Simulation summary

We ran DFT (r2SCAN) on AlRu3Nb2 (space group P4/mmm) (remark: metallic, and in good metals electrons carry most of the heat) and found that its bulk over shear modulus is 2.61, its longitudinal sound speed is 6.17 km/s, its transverse sound speed is 3.11 km/s, its mean sound speed is 3.49 km/s, its Debye temperature is 421 K and its minimum lattice thermal conductivity is 1.1 W/(m K).

When Ir2Ta3Ti3 (space group R32) is calculated with DFT (r2SCAN) (remark: metallic, and in good metals electrons carry most of the heat), the bulk over shear modulus is 2.35, the longitudinal sound speed is 5.01 km/s, the transverse sound speed is 2.61 km/s, the mean sound speed is 2.92 km/s, the Debye temperature is 344 K and the minimum lattice thermal conductivity is 0.89 W/(m K).